Simulation summary

- Ru(C2H5)Cp(CO)2 adsorbed on Ru(10-15): r2SCAN+rVV10//rev-vdW-DF2 (remark: the same calculation in rev-vdW-DF2 missed its lab check) chemisorption or physisorption energy (negative if bound) -4.02 eV, E<sub>f</sub> (vs. Ru(s), CH<sub>4</sub>(g), H<sub>2</sub>O(g), H<sub>2</sub>(g)) 8.52 eV